## reaction Ir(C2H4)(acac)* → Ir(acac)* + C2H4* on Ir(211), acac: acetylacetonate
harmonic transition-state theory on RPBE//rev-vdW-DF2 results
remark: DFT didn't follow the whole path
log10 of the forward rate constant in s⁻¹ (200 °C): 8.9
log10 of the forward rate constant in s⁻¹ (300 °C): 9.6
log10 of the forward rate constant in s⁻¹ (400 °C): 10.0
log10 of the backward rate constant in s⁻¹ (300 °C, per site at unit coverages): 5.7

## monoclinic ordered Hf<sub>0.5</sub>Zr<sub>0.5</sub>O<sub>2</sub> (Pc), Cu<sub>Hf</sub> defect, μ<sub>tot</sub>(q = 0) = 3 μB, μ<sub>tot</sub>(q = -1) = 2 μB
r2SCAN results
remark: the same atoms are lower as another defect; the spin is unsure
mass-weighted displacement ΔQ between the charge states (0/-1): 2.72 amu^½ Å
largest displacement of an atom between the charge states (0/-1): 0.17 Å

## wurtzite GaN (P63mc), interstitial W, net spin 2 μB at charge +2 and 1 μB at charge +1, in a metastable form at charge +2
HISS results
remark: such values missed their lab check
relaxation energy (charge +2, from the geometry of charge +1): 1.39 eV
Huang Rhys factor (charge +2, from the geometry of charge +1): 56
effective phonon energy (charge +2, along the +2/+1 configuration coordinate): 23 meV
relaxation energy (charge +1, from the geometry of charge +2): 0.84 eV
Huang Rhys factor (charge +1, from the geometry of charge +2): 36
effective phonon energy (charge +1, along the +2/+1 configuration coordinate): 20 meV

## vacancy of oxygen at the 180-degree domain wall on (010) in polar orthorhombic (Pca21) HfO<sub>2</sub>, unflipped tetragonal distortion, zero polar-layer shift across the wall, q = +2, defect at x = 0.25, y = 0.25, z = 0.25 of the nonpolar parent cell, 4-fold O site, areal density 1/(53 Å²) on the wall, wall migration with oxygen remaining in the same tetrahedral hole
HSE06 on r2SCAN+rVV10 geometries results
remark: not checked against measurements
barrier for the same area of wall without the defect: 0.254 eV

## gas-phase ion-pair dissociation e⁻ + IrS<sub>2</sub> → IrS⁺ + S⁻ + e⁻
B2GP-PLYP-D3(BJ)//ωB97X-D3(BJ) results
remark: not checked against measurements
thermochemical threshold energy at 0 K: 11.05 eV

## orthorhombic ScSi (Cmcm), 0.2 at% Si above stoichiometry
r2SCAN + dilute-defect thermodynamics results
remark: this method missed its lab check on diffusion in compounds; a lower path may exist
effective activation energy at 300 °C of diffusion by the Si vacancy, formation plus migration (along a): 7.57 eV
effective activation energy at 300 °C of diffusion by the Si antisite-vacancy pair, formation plus migration (along a): 2.13 eV
effective activation energy at 300 °C of diffusion by the divacancy, formation plus migration (along a): 5.46 eV

## InGaZnO4 (P2/m), vacancy of Zn, with its cations ordered, net spin 1 μB at charge -1 and 0 μB at charge -2
HISS results
remark: one charge is never the lowest (negative U); such values missed their lab check
vertical emission energy if radiative (electron capture at charge -1): 1.06 eV
vertical photoionization energy (electron release from charge -2): 3.56 eV
vertical emission energy if radiative (hole capture at charge -2): 0.48 eV
vertical photoionization energy (hole release from charge -1): 2.98 eV

## polar orthorhombic (Pca21) ZrO<sub>2</sub> with Y on 6.25% of the cation sites and compensating vacancies on 1.56% of the O sites, biaxially strained (0%) (001) film, single Zr<sub>30</sub>Y<sub>2</sub>O<sub>63</sub> SQS, coherent polarization reversal, O-crossing path through Pbcm (cation planes traversed)
r2SCAN+rVV10 results
mean travel of the anions relative to the cations: 0.720 Å
effective charge of an anion over its travel: -2.01 e

## two-atom system of uncharged Cr and Rh in free space, lowest potential curve found, separated-atom asymptote set to zero
scalar-relativistic MP2 results
remark: not checked against measurements; less sure, as one determinant describes the pair poorly
interaction energy (1.6 Å apart): 1.363 eV
interaction energy (1.8 Å apart): -0.472 eV
interaction energy (2 Å apart): -0.529 eV

## amorphous SiO<sub>2</sub> with 4.1 OH/nm², reaction O-H* + HfCl4 → O-HfCl3* + HCl at a full inhibitor layer of 2,2,6,6-tetramethyl-3,5-heptanedione (enol) (bound by Hthd + OH* → C11H19O2* + H2O; 1.4 per nm²), less one molecule per cell,, 1.45 nm² supercell
HSE06-D3(BJ)//r2SCAN+rVV10 results
remark: not checked against measurements; one patch of a glass that a learned potential made; the slab has a lower form
transition-state energy (relative to the separated reactants): -1.03 eV
activation barrier (from the adsorbed state): 0.52 eV
shift of the transition-state energy by the inhibitor (inhibited less uninhibited surface, each at its best site): -0.30 eV
reaction energy (from the separated reactants to the adsorbed products): -1.14 eV
reaction energy (from the separated reactants to the separated products): -0.78 eV

## PH3 adsorbed on bare Ru(0001), coverage 0.99 per nm², intact
rev-vdW-DF2 results
remark: the same calculation in r2SCAN+rVV10 missed its lab check; at best metastable, as a reacted form is lower in r2SCAN+rVV10
adsorption energy (negative if bound): -1.64 eV

## the gas-phase ligand exchange RuCp2 + Al(CH3)3 → Ru(CH3)Cp + Al(CH3)2Cp
PW6B95-D3(BJ)//ωB97X-D3(BJ) results
remark: not checked against measurements
reaction enthalpy at 298 K: 293.8 kJ/mol

## hexagonal ReB<sub>2</sub>, relaxed using the r2SCAN functional
LAK results
mean Fermi velocity: 8.76 ×10⁵ m/s

## interstitial nitrogen at the commensurate Ru(0001)/Al<sub>3</sub>Sc(111) interface, areal solute density 1/0.87 nm⁻², commensurate 3:13 surface cells, θ = 16.1°, ε(Ru) = 2.7%, 2.7%
PBEsol results
remark: the same calculation in r2SCAN missed its lab check; an idealized interface, with no sites tried inside the Ru; the conductor would break within itself first
Rice-Wang change in the work of separation per solute atom (negative if embrittling) (solute on the Ru fracture surface): -0.23 eV

## amorphous Si<sub>3</sub>N<sub>4</sub> with surface densities of 4.3 NH<sub>2</sub> and 4.3 NH per nm², trichloro(propyl)silane adsorbed, 1.16 nm² supercell
r2SCAN+rVV10 results
remark: one patch of a glass that a learned potential made; the slab has a lower form
shortest distance from the molecule's Cl to the surface's H: 2.68 Å
net Bader charge of the adsorbed molecule: -0.02 e

## adsorbed O<sub>3</sub> on Rh(111) with preadsorbed O at 6.0 atoms/nm², surface cell area 1.01 nm²
r2SCAN+rVV10//rev-vdW-DF2 results
remark: the same calculation in rev-vdW-DF2 missed its lab check on clean surfaces; an adsorbed state may be short-lived; it may split as it lands; the slab's lower magnetic state isn't used
adsorption energy (negative if bound): -2.64 eV